DFT results

Ca2Pd in P-62m, (10-10) surface, 6.8 Å film by PBEsol => ionization energy 2.76 eV
Bi2Se2Te, P incorporated on the Se sublattice (6-fold site) in a sheet, 1 in 14 by HSE06 (remark: doubtful) => ionization energy 5.72 eV